Simulation summary

formula & symmetry & case & theory & remark & E$_{f}$ [eV atom⁻¹] \\
\hline
Ta$_{2}$NbCo$_{2}$Mo$_{4}$ & No. 12 & - & MACE-MPA-0 (machine-learned potential) & - & -0.02 \\
WCr8 & I4/mmm & - & r²SCAN+rVV10 & doubtful: it includes the strain energy of another functional's geometry & 0.27 \\
HfTa$_{5}$Mo$_{6}$ & No. 71 & - & r²SCAN & - & -0.15 \\
Cs$_{2}$WOBr$_{5}$ & No. 107 & - & r²SCAN & - & -1.62 \\
SrAl2Ge2O8 & P-3 & - & rev-vdW-DF2 & doubtful: it includes the strain energy of another functional's geometry & -2.58 \\
Co2Pt2Cu3 & C2/m & - & GGA-PBEsol & - & 0.02 \\
Y2Sn3Si & C2221 & - & r²SCAN & doubtful: it includes the strain energy of another functional's geometry & -0.37 \\
HfTaSe2Te2 & P2/m & - & HSE06+D3(BJ) & doubtful: it includes the strain energy of another functional's geometry & -0.90 \\
CaZrAs$_{2}$O$_{8}$ & No. 12 & - & DFT-LDA & doubtful: it includes the strain energy of another functional's geometry & -2.34 \\
In$_{10}$AlGaP$_{12}$ & No. 8 & - & r²SCAN & - & -0.40 \\
YRhCd$_{4}$ & No. 216 & - & r²SCAN & - & -0.24 \\
Ni$_{8}$Al & No. 139 & - & DFT-LDA & doubtful: it includes the strain energy of another functional's geometry & -0.20 \\
TlHfSe$_{2}$Cl & No. 11 & - & PET-MAD-S 1.6 (machine-learned potential) & - & -1.42 \\
Ti$_{4}$AgAu$_{3}$Zn$_{8}$ & No. 139 & - & r²SCAN & doubtful: it includes the strain energy of another functional's geometry & -0.19 \\
Pt$_{5}$Se$_{9}$Te & No. 8 & ultrathin sheet, 1-layer-thick film & r²SCAN+D3(BJ) & - & -0.33 \\
Ti$_{2}$SnPtSe$_{8}$ & No. 12 & - & r²SCAN+SOC & doubtful: it includes the strain energy of another functional's geometry & -0.80 \\